Simulation summary

Calculations on the reaction Ru(tmm)(CO)3* → Ru(CO)3* + tmm* on Ru(10-15) precovered with 8.9 CO per nm² (1.69 nm² cell, tmm: trimethylenemethane) with optB88-vdW//rev-vdW-DF2 (remark: the same calculation in rev-vdW-DF2 missed its lab check on clean surfaces' barriers; an adsorbed state may be short-lived; the saddle has no imaginary mode on a rigid slab) yield an activation barrier from the adsorbed reactant of 0.69 eV.

With RPBE//rev-vdW-DF2, we obtain for the reaction RhCp(CO)2* → Rh(CO)2* + (Cp)* on Rh(211) precovered with 7.3 CO per nm² (1.78 nm² cell) (remark: the barrier may be too high, as the path starts above the reactants' lowest state) an activation barrier from the adsorbed reactant of 1.07 eV and an energy of the transition state relative to the gas-phase reactant of 0.89 eV.